First-principles data

Calculations on the nonpolar orthorhombic Pbcn polymorph of Hf<sub>0.5</sub>Zr<sub>0.5</sub>O<sub>2</sub> at cation fractions of 12.5% Y and 12.5% Ta (stress-free, one quasi-random Hf12Zr12Y4Ta4O64 cell) with r²SCAN+rVV10 (remark: not checked against measurements) yield an energy above the polar orthorhombic phase (Pca2_1) of 61.4 meV per formula unit.

With DFT (r2SCAN), we obtain for an O atom (bonded to 1 In, 1 Ga and 1 Zn at 1.84 to 2.19 Å) in amorphous InGaZnO4 (cooled at 3 K/ps) (defect-free, quenched sample 1) (remark: such values missed their lab check; a learned potential made the glass) an electric quadrupole coupling constant C_Q of the O-17 nucleus of -2.48 MHz and an asymmetry η<sub>Q</sub> of the quadrupole coupling tensor of 0.54.